Simulation summary

- CuPdSe2 in C2/m: DFT-r2SCAN B_0 57 GPa
- SrEr2Se4 in P2/m: r2SCAN+rVV10 B_0 47 GPa
- CuBe2GaTe4 in I-4: DFT-r2SCAN B_0 57 GPa
- Sm2Ru in Pnma: DFT-r2SCAN B_0 68 GPa